First-principles data

Compound	System	Theory	Remark	Ru-Cl distance at the transition state (a bond that the reaction forms) [Å]	Ru-Cl distance at the transition state (a bond that the reaction breaks, shorter of two) [Å]	Ru-Cl distance at the transition state (a bond that the reaction breaks, longer of two) [Å]	Lower bound on the transition state's imaginary frequency [cm-1]
(10-10) surface of ruthenium carrying 6.5 Cl per nm² on the terrace	etch step *RuO3 + *Cl → RuO3Cl(g) (the Ru is an adatom, and takes Cl from the terrace), 0.92 nm^2 surface supercell	r²SCAN+rVV10	r2SCAN+rVV10's magnetism here may be an artefact	3.09	2.44	3.23	69